Computed values

Zn and Hf co-doped wurtzite GaN (16.7% and 16.7% of cation sites, respectively), (0001) film, in-plane biaxial strain -2%, a single quasi-random Ga₃₂Zn₈Hf₈N₄₈ configuration by r²SCAN (remark: the same calculation in HSE06 missed its lab check) => calculated VBM–CBM gap (counting any defect levels) 1.71 eV
sphalerite-structure AlN:Cr (25 at.% of cations), stress-free, Al₃₆Cr₁₂N₄₈ SQS supercell, one configuration by HSE06 on r²SCAN+rVV10 geometries (remark: this method missed its lab check; an electronic state is unsure; a structure has almost no gap, so the k-mesh may be too coarse) => calculated VBM–CBM gap (counting any defect levels) 0.93 eV